According to r²SCAN + harmonic transition-state theory, a germanium dangling bond back-bonded to three germanium atoms near the interface of GeO2 with Ge(001) (0.9 Å into the Ge from interface 1, total charge 0, reaction: Ge-H + NH3 → Ge-NH2 + H2) (remark: one path at one site in one model; a route with other bond changes is lower; an end point may not be fully relaxed; only H's modes are counted; no tunnelling; not checked against measurements) has a deuterium kinetic isotope effect (k_H/k_D) on the forward rate constant at 125 °C of 5.6, a deuterium kinetic isotope effect (k_H/k_D) on the forward rate constant at 400 °C of 2.9, a hydrogen-to-deuterium isotope effect on the backward reaction rate at 125 °C of 2.5 and a hydrogen-to-deuterium isotope effect on the backward reaction rate at 400 °C of 2.2.